Simulation summary

Q: What does hybrid DFT (HSE06) give for an N dangling bond (backed by three Ga) with added F near the interface of Al2O3 on GaN(0001) (1.3 Å into the GaN from interface 2, the N face, (000-1), of GaN against Al2O3) (remark: one site in one model; the site was built around H, so may be tight; a lower structure may be missing; the passivant doesn't stay bonded at the defect; the defect moves or rebonds away from this site; its depth differs with its charge; not checked against measurements)?
A: The ΔEb (positive if bound) with respect to F_i 5.1 Å deep in the GaN, EF = E_CBM(GaN) is 1.83 eV.